DFT results

AgAu₂Cd₂MgY₃ in Amm2 was studied in SCAN (remark: doubtful: it includes the strain energy of another functional's geometry), where its energy relative to the composition-weighted average of Mg₃Y₃Au₂Ag and Cd₃Y₃Au₂Ag in their P6̄2m forms equals -12.05 meV per atom.